{"formula": "Co_5 on TiN(111) terminated by a complete O layer in the sites of the next N layer, with one-third of the O atoms carrying H", "case": "energetically best mounded or standing shape", "xc": "r2SCAN+rVV10", "remark": "an idealized termination", "minimum Co-Co interatomic distance in the cluster [angstrom]": 2.19, "shortest distance to a surface O atom [angstrom]": 1.87, "Bader net charge on the supported cluster (positive = electron-deficient) [e]": 0.84, "cluster-projected net spin moment, Hirshfeld scheme [μ_B]": 10.0, "cluster–support adhesion energy, E_adh (gas-phase cluster fixed in the adsorbed geometry as reference, positive for binding) [eV]": 4.04}
{"formula": "cluster of 4 Co atoms on the bare IrO₂(110) surface", "case": "lowest-energy structure lying parallel to the surface", "xc": "r2SCAN+rVV10", "remark": "the thin slab distorts", "minimum Co-Co interatomic distance in the cluster [angstrom]": 2.35, "shortest distance to a surface O atom [angstrom]": 1.90, "Bader net charge on the supported cluster (positive = electron-deficient) [e]": 2.37, "cluster-projected net spin moment, Hirshfeld scheme [μ_B]": 9.2, "cluster–support adhesion energy, E_adh (gas-phase cluster fixed in the adsorbed geometry as reference, positive for binding) [eV]": 11.44}